{"compound": "amorphous phase of Na2Si2O5", "system": "reaction Na-O + H2 → Na-H + H-O of one molecule with one Na-O bond, at one 2.41 Å bond picked for a low transition state, with the attacked Na bonded to 4 O, and the leaving O to 1 Si and 4 Na at angles of 76°, 89°, 112° and 137° to the bond", "method": "transition-state theory on r2SCAN+rVV10", "remark": "not checked against measurements; a learned potential made the glass; other bonds change too; may be several orders of magnitude too high; the search is unsure in glasses with a metal; no tunnelling or back reaction", "log10 of the number of reactions per bond per second at 25 °C when equilibrated with the gas at 1 bar": -18.8}
{"compound": "pristine copper (111) substrate", "system": "surface Cu atom (bonded to 9 Cu, and to F of the adsorbate; 0.1 Å above the adsorbate-free surface's top heavy atom; one of 2 alike) beside intact adsorbed GaF3, at a coverage of 1.14/nm²", "method": "r2SCAN on r2SCAN+rVV10 geometries", "ground-state Bader charge of Cu [e]": 0.19, "Bader atomic charge q(Cu) in the core-hole final state, hole charge counted [e]": 0.70}
{"compound": "GaN (gallium nitride)", "system": "sulfur–fluorine defect pair (S_N–F_N), M_tot = 0 μ_B at q = +3, M_tot = 1 μ_B at q = +2, metastable state at q = +3", "method": "DD-r2SCAN", "remark": "one charge is never the lowest (negative U); the pair isn't bound at some charges; one vibration describes it poorly; from an extrapolated curve; such barriers missed their lab check, and real ones can be far lower", "electron capture barrier Eb (classical, CCD, initial charge state q = +3) [eV]": 0.00, "Marcus electron-capture barrier, q = +3 [eV]": 0.00, "Marcus hole-capture barrier, q = +2 [eV]": 0.12}
{"compound": "amorphous In-Ga-Zn oxide (In:Ga:Zn = 2:1:3)", "system": "O atom (bonded to 1 In, 1 Ga and 2 Zn at 1.88 to 2.20 Å), defect-free, quenched sample 4", "method": "r2SCAN meta-GGA", "remark": "such values missed their lab check; a learned potential made the glass", "NQCC C_Q for ¹⁷O [MHz]": -3.09, "asymmetry parameter of the nuclear quadrupole interaction": 0.66}
{"compound": "isolated Ir adatom at the B-type step (triangular microfacet) on Pd(111)", "method": "transition-state theory on RPBE with PBEsol's prefactor", "remark": "the same calculation in r2SCAN+rVV10 missed its lab check on barriers; the adatom is metastable, as it's lower once it enters or rearranges the surface; the slab's magnetism may be an artefact", "hopping rate per path along the step edge, at its foot, at 25 °C [s⁻¹]": 240, "hopping rate per path along the step edge, at its foot, at 100 °C [s⁻¹]": 23000, "hopping rate per path along the step edge, at its foot, at 250 °C [s⁻¹]": 4.4e+06, "hopping rate per path along the step edge, at its foot, at 400 °C [s⁻¹]": 8.1e+07}
{"compound": "a-GaZnO (Ga:Zn = 1:2)", "system": "Zn atom (bonded to 4 O; 2.49 Å from the defect) at an O vacancy (charge +2; the missing O was bonded to 1 Ga and 3 Zn; nearest metals Zn at 2.1 Å, Ga at 2.3 Å, Zn at 2.5 Å, Zn at 2.7 Å and Zn at 2.9 Å)", "method": "HSE06 on r2SCAN geometries", "remark": "such values missed their lab check; a learned potential made the glass; includes a lasting rearrangement of the glass", "⁶⁷Zn quadrupolar coupling constant C_Q [MHz]": 15.2}
{"compound": "GaP (gallium phosphide)", "system": "substitutional hafnium impurity at the gallium site (Hf_Ga), most stable geometry for each charge state", "method": "HSE06 hybrid DFT", "remark": "not checked against measurements", "triply degenerate eigenvalue of the elastic dipole tensor (q = -1, EF = Ev, > 0 for dilatation of the crystal) [eV]": 5.9}
{"compound": "amorphous multicomponent oxide with In, Ga and Zn cations in a mole ratio of 1:3:2", "system": "O atom (bonded to 1 In, 1 Ga and 1 Zn; to 1 In, 1 Ga and 2 Zn without the defect; 2.48 Å from the defect) at an O vacancy (charge 0; the missing O was bonded to 2 In and 2 Zn; nearest metals Zn at 1.4 Å, In at 1.8 Å, Zn at 2.3 Å, In at 3.1 Å and Zn at 3.2 Å)", "method": "r2SCAN meta-GGA", "remark": "not checked against measurements; a learned potential made the glass; with the core hole its sign may differ", "initial-state contribution to the O 1s binding energy shift from the average over O atoms in the defect-free film [eV]": 0.07, "change in the atom's initial-state O 1s binding energy on introducing the defect [eV]": 0.00}
{"compound": "layered hexagonal phase of AlN containing indium at 4.17% and yttrium at 4.17% of the cation sites, constrained to stay flat", "system": "zero stress, one Al44In2Y2N48 special quasirandom structure (SQS)", "method": "DFT (PBEsol)", "remark": "not checked against measurements", "a-axis lattice constant [Å]": 3.348, "c-axis lattice constant [Å]": 4.234}
{"compound": "the reaction HCOOH* → COOH* + H* on Mo(110) precovered with 2.3 acac per nm²", "system": "1.75 nm² cell, acac: acetylacetonate", "method": "harmonic transition-state theory on optB88-vdW//rev-vdW-DF2", "remark": "the same calculation in rev-vdW-DF2 missed its lab check on clean surfaces' barriers; the layer has a lower arrangement that the search missed; any barrier to entering the layer is left out; the saddle is mainly another motion than the bond's breaking", "log10 of the reactive sticking coefficient at 300 °C, neglecting site blocking by the layer": 0.0}
{"compound": "wurtzite ZnO with 8.33% Cd on the cation sublattice", "system": "(0001) film biaxially strained by +1%, one Zn44Cd4O48 SQS, P reversal in 48 f.u., lowest path found, path unconstrained", "method": "r2SCAN meta-GGA", "remark": "not checked against measurements", "ferroelectric switching barrier [meV per formula unit]": 55.1}
{"compound": "N3Nb4", "space_group": "I4/mmm", "system": "dissolved Os, chemical-potential range limited by precipitation of the pure elements or by vacancies forming spontaneously, without other compounds as competing phases", "method": "optB86b-vdW on r2SCAN geometries", "remark": "the same calculation in r2SCAN missed its lab check", "equilibrium activation energy for diffusion by the Nb vacancy mechanism, relative to its most stable site (Nb-rich limit) [eV]": 5.02, "N-rich equilibrium activation enthalpy of diffusion via V_Nb, with its most stable site as the zero of energy [eV]": 3.01}
{"compound": "Pt2Si (diplatinum silicide)", "space_group": "I4/mmm", "system": "free-standing 0.46 nm diameter [110] nanowire, modeled as a periodic Pt4Si2 cell of 6 atoms", "method": "r2SCAN meta-GGA", "remark": "not checked against measurements; partly reconstructed from the ideal cut", "formation energy per atom relative to the parent bulk crystal at 0 K [eV per atom]": 1.386, "energy relative to bulk, normalised to the nominal surface area (T = 0 K) [J m-2]": 1.65}
{"compound": "the reactant complex of the gas-phase ligand exchange NbH3F2 + BH3 → NbH4F + BH2F", "system": "singlet", "method": "ωB97X-D3(BJ)", "relative entropy at 298 K and 1 bar (vs. separated reactants) [J/(mol K)]": -156.6, "length of the extra niobium-boron bond connecting the two reaction partners [Å]": 2.21, "Mayer bond index of the additional Nb–B bond joining the two reactants": 0.68, "length of the extra niobium-hydrogen bond connecting the two reaction partners [Å]": 2.02, "Mayer bond index of the additional Nb–H bond joining the two reactants": 0.28, "H–B bond length for the shorter additional bond between the two reactants [Å]": 1.26}
{"compound": "interstitial Ag in amorphous GeSe", "system": "q = +1, EF = Eg/2 above the VBM, average of the lowest-energy sites of all cells", "method": "r2SCAN+rVV10 on r2SCAN geometries", "remark": "not checked against measurements; a learned potential made the glass", "E_sol (ref. bulk Ag) [eV]": 0.11, "solution energy relative to a free Ag atom [eV]": -3.07}
{"compound": "amorphous phase of MgSiO3", "system": "one H2O molecule, lowest-energy solute site in one amorphous cell, centred 2.4 Å from the nearest atom of the solute-free host, minimum solute–host separation r(H–O) = 1.79 Å", "method": "PBE0-D3(BJ) on r2SCAN+rVV10 geometries", "remark": "not checked against measurements; a learned potential made the glass; for the intact gas, which may also react with the glass", "insertion energy (from the gas phase, negative when bound) [eV]": -0.81}
{"compound": "bare TiN film surface, (100) orientation", "system": "reaction N2H4 → NHNH2* + H* (dissociative adsorption), surface supercell of 1.16 nm²", "method": "r2SCAN+rVV10", "remark": "its electronic state is in doubt", "TS bond length of the H–N bond that is cleaved [Å]": 1.41, "lower bound on the imaginary frequency of the transition state [cm⁻¹]": 633}
{"compound": "a-InGaO (In:Ga = 1:1)", "system": "O atom (neighbours In at 2.07 Å (which has 5 O), In at 2.09 Å (6 O), In at 2.09 Å (6 O)), no defects, quench #8, broadening = 1 eV, energy calibrated to expt. ZnO peak", "method": "LAK with a full core hole on r2SCAN geometries", "remark": "such values missed their lab check; a learned potential made the glass", "O K-edge absorption onset at a cross section of 0.25 Mb [eV]": 531.35, "intensity-weighted mean energy of the O K-edge absorption (528–548 eV) [eV]": 538.35, "O K-edge XANES peak energy (peak 1 of 2) [eV]": 532.9, "position of the 2nd of 2 oxygen K-edge absorption peaks [eV]": 538.4}
{"compound": "α-cristobalite SiO2(101) surface with 4.9 single silanol groups per nm²", "system": "band of the Si-O stretch of OH bonded to Hf and Si (one mode per cell) at the reacting site before the step O-HfI3* + H → O-HfI2* + HI (earlier: HfI4 binds at O-H and loses I as HI), simulation cell of 1.6 nm²", "method": "r2SCAN+rVV10", "mean length of the bonds involved in the stretch [Å]": 1.679, "bond-parallel Cartesian force constant k∥ between the two bonded atoms [eV/Å²]": 18.0}
{"compound": "free-standing brookite TiO2 nanosheet with (111) faces and 4 cation layers", "system": "Miller indices referred to a 9.2 × 5.4 × 5.1 Å cell, 7 H2O adsorbed per 74 Å² surface cell on each side", "method": "r2SCAN on r2SCAN+rVV10 geometries", "remark": "the same calculation in r2SCAN+rVV10 missed its lab check", "surface energy γ (mean of both faces, relative to the crystal and free H2O at 0 K) [J m-2]": -0.46, "reaction energy per H2O taken up by the bare film (negative if exothermic) [eV]": -0.962}
{"compound": "H out-diffusion at the (0001) face of ferromagnetic cobalt", "system": "H coverage 10.5 atoms/nm² (5 per cell), most weakly bound atom moving from its most stable subsurface site (depth ≤ 2.15 Å) to its most stable surface site, the rest staying adsorbed", "method": "RPBE on rescaled rev-vdW-DF2 geometries", "remark": "not checked against measurements", "overall electronic energy barrier (w/o ZPVE) [eV]": 0.16}
{"compound": "Al2O3 on 4H-SiC(0001)", "system": "Al atom (bonded to 4 O at 1.80 to 1.98 Å and 1 Al at 2.71 Å; 1.5 Å from the defect's centre; 1.5 Å into the amorphous Al2O3 from the interface at the C face (000-1) of 4H-SiC) at an O vacancy (charge 0; 2.1 Å into the amorphous Al2O3 from the interface at the C face (000-1) of 4H-SiC) in a stack", "method": "HSE06 ΔSCF", "remark": "atoms' shifts narrowly missed their lab check; one small model of the interface; the frozen core made Al's shifts 12% off in test molecules", "ΔEB(Al 2p) referenced to the average line position inside the a-Al2O3 layer without the defect [eV]": -1.30}
{"compound": "zinc-blende GaAs", "space_group": "F-43m", "system": "N on As's site next to Si on Ga's site, charge 0, spin 1/2, about Cs symmetry, nucleus: As with 1 Si at 2.45 Å and 3 Ga at 2.48 to 2.51 Å, 2.45 Å from the atom with the most spin, mean of 2 alike", "method": "HSE06 hybrid DFT", "remark": "this charge is never the stable one; probably depends on the cell's size; rough, as it's sensitive to the k-mesh; the isotropic part lacks core polarization; in a test radical the isotropic part was over 25% off the all-electron value", "⁷⁵As principal hyperfine coupling constant of smallest magnitude [MHz]": 118, "⁷⁵As hyperfine principal component A2 (ordered by magnitude) [MHz]": 123, "arsenic-75 hyperfine tensor eigenvalue with the largest absolute value [MHz]": 138}
{"compound": "second reaction intermediate (IM2) in the aqueous-phase Ge–O scission of the GeO2 model cluster Ge(OH)3-OGe(OH)3 by H3PO4", "system": "2 further explicit waters, etchant at 1 mol/L, associative path; at this point: adduct", "method": "B3LYP-D4/C-PCM", "Ge–O distance to the leaving group [Å]": 2.094}
{"compound": "heavily thallium-doped InP (F-43m, 1.2×10²¹ dopant atoms/cm³ on 6.25% of the indium sites)", "system": "periodic impurity array (q = 0), undoped r2SCAN+rVV10 latt. params., w/o SOC", "method": "LAK on r2SCAN geometries", "remark": "not checked against measurements", "number of itinerant carriers in the host bands per dopant": 0.00}
{"compound": "initially clean Ta(110) after adsorption of 9.8 O atoms per nm²", "system": "reaction 1/2 O2(g) → O(surface), cell area 0.92 nm²", "method": "RPBE//r2SCAN+rVV10", "remark": "r2SCAN+rVV10 missed its lab check", "coverage-averaged reaction energy, 0 → this coverage [eV]": -4.39, "interval-averaged reaction energy (coverage from 6.5/nm² to the current coverage) [eV]": -4.09}
{"compound": "4H-SiC", "space_group": "P63mc", "system": "F on C's site next to vanadium (V, which isn't a vacancy) on Si's site, 4H polytype, charge 0, spin 1, on the hexagonal site of Si and the quasi-cubic site of C, about Cs symmetry, nucleus: Si with 4 C at 1.86 to 1.89 Å, 3.05 Å from the atom with the most spin, mean of 2 alike", "method": "PBEsol on HSE06 geometries", "atomic spin population (Voronoi partitioning) [electrons]": 0.008}
{"compound": "free-standing (001) slab of monoclinic (P21/c) ZrO2 with 6 cation layers", "system": "unpassivated slab, 2×1 in-plane supercell, 1 Ge in place of Zr per 54 Å², dopants mid-slab", "method": "r2SCAN+rVV10", "remark": "not checked against measurements; the doped film is only metastable", "mean CN_eff(Ge)": 4.9, "average bond length around germanium [Å]": 1.875, "average Bader charge of Ge [e]": 2.48, "average change in the vectors between bonded atoms far from any dopant [Å]": 0.04}
{"compound": "wurtzite BeO", "space_group": "P63mc", "system": "He migration by the interstitial mechanism, path: the lowest for long-range travel along one line, charge 0", "method": "DFT (PBEsol)", "remark": "not checked against measurements", "activation barrier for hopping [eV]": 1.75, "ΔVm (> 0 if the migration barrier rises under compression) [Å^3]": 2.2, "strain derivative of the migration barrier for biaxial strain in the (001) plane (tensile positive) [meV/%]": -153, "change in migration barrier per unit tensile strain, uniaxial stress along [100] [meV/%]": -57}
{"compound": "reaction NiCp(NO)* → Ni(Cp)* + NO* on Si-terminated NiSi2(111) precovered with 5.2 I per nm²", "system": "A = 1.15 nm²", "method": "harmonic transition-state theory on RPBE//rev-vdW-DF2", "remark": "may be too fast, as any rise to the separated fragments isn't counted", "log10 of the reactive sticking coefficient at 300 °C, neglecting site blocking by the layer": -20.5}
{"compound": "a single Hf adatom on Ti(0001)", "method": "r2SCAN+rVV10", "remark": "this method missed its lab check on metal adatoms", "adsorption energy referenced to the isolated gas-phase atom (negative if bound) [eV]": -5.297}
{"compound": "gaseous InH(NMe2)", "system": "name: (dimethylamido)hydridoindium", "method": "binary-encounter-Bethe (BEB) theory on G0W0 levels//ωB97X-D3(BJ)", "remark": "not checked against measurements", "Maxwellian electron-impact ionization rate coefficient at Te = 2 eV [m³/s]": 8.3e-16, "Maxwellian electron-impact ionization rate coefficient at Te = 3 eV [m³/s]": 4.8e-15, "Maxwellian electron-impact ionization rate coefficient at Te = 5 eV [m³/s]": 2.4e-14, "Maxwellian electron-impact ionization rate coefficient at Te = 10 eV [m³/s]": 1.1e-13}